DFT results

AsS₃Sc (space group Pnma, No. 62) was studied in r2SCAN+rVV10 with HSE06 band edges, where its p type limit above valence band equals 0.46 eV and its n type limit below conduction band equals -0.07 eV.
Within r2SCAN with HSE06 band edges, O₄SrY₂ (space group Fd3̄m, No. 227) is found to have a p type limit above valence band of 1.45 eV and a n type limit below conduction band of 0.20 eV.
Within r2SCAN with HSE06 band edges, BeS₄Zn₃ (space group I4̄2m, No. 121) is found to have a p type limit above valence band of -0.21 eV and a n type limit below conduction band of 0.70 eV.
Within r2SCAN with HSE06 band edges, ZrGe2O6 (space group C2/c) (remark: only lower bounds) is found to have a p type limit above valence band of 1.96 eV.
In₂O₃ (space group Pbcn, No. 60) was studied in r2SCAN with HSE06 band edges, where its p type limit above valence band equals 1.22 eV and its n type limit below conduction band equals -2.18 eV.
Ag₂O₇W₂ (space group P1̄, No. 2) was studied in r2SCAN with HSE06 band edges, where its p type limit above valence band equals 0.52 eV and its n type limit below conduction band equals 0.80 eV.
Within r2SCAN+rVV10 with HSE06 band edges, Ag₃SSe₃V (space group R3m, No. 160) (remark: only lower bounds) is found to have a p type limit above valence band of -0.26 eV and a n type limit below conduction band of 0.80 eV.
Within r2SCAN with HSE06 band edges, Cu₂S₄SnZn (space group Pmn2₁, No. 31) is found to have a p type limit above valence band of 0.16 eV and a n type limit below conduction band of 0.44 eV.
Within r2SCAN with HSE06 band edges, corundum-type In₂S₃ is found to have a p type limit above valence band of 0.78 eV and a n type limit below conduction band of -1.03 eV.
Within r2SCAN with HSE06 band edges, BaMgO₇Si₂Sr (space group P2₁, No. 4) (remark: only lower bounds) is found to have a p type limit above valence band of 1.47 eV and a n type limit below conduction band of 0.51 eV.
CaGa₂Se₄ (space group I422, No. 97) was studied in r2SCAN+rVV10 with HSE06 band edges (remark: only lower bounds), where its p type limit above valence band equals 0.56 eV and its n type limit below conduction band equals 0.76 eV.
CCsNSe (space group Pnma, No. 62) was studied in r2SCAN+rVV10 with HSE06 band edges, where its p type limit above valence band equals 1.69 eV.
kermesite (OS₂Sb₂) was studied in r2SCAN+rVV10 with HSE06 band edges, where its p type limit above valence band equals 0.77 eV.
Within r2SCAN with HSE06 band edges, LaNb₇O₁₂ (space group P2₁/c, No. 14) is found to have a p type limit above valence band of -0.34 eV and a n type limit below conduction band of -0.12 eV.
Within r2SCAN+rVV10 with HSE06 band edges, C₁₄H₁₄Cl₂N₄Zn (space group P2₁, No. 4) (remark: only lower bounds) is found to have a p type limit above valence band of 1.67 eV and a n type limit below conduction band of 2.21 eV.
GeInO₃ (space group P3̄1m, No. 162) was studied in r2SCAN with HSE06 band edges, where its p type limit above valence band equals 1.40 eV and its n type limit below conduction band equals -0.86 eV.